DFT results

amorphous Ru70Ta30 with one ruthenium atom removed, arithmetic mean over sites / DFT (r2SCAN) (remark: not checked against measurements; a learned potential made the glass; sites were chosen for an easy hop of the host's atom) / vacancy hopping barrier through exchange with a neighbouring Ru atom 0.48 eV
a vacancy of Ru in amorphous Ru50Ti50, mean over sites / PBEsol on r²SCAN geometries (remark: not checked against measurements; a learned potential made the glass; sites were chosen for an easy hop of the host's atom) / vacancy hopping barrier through exchange with a neighbouring Ru atom 0.69 eV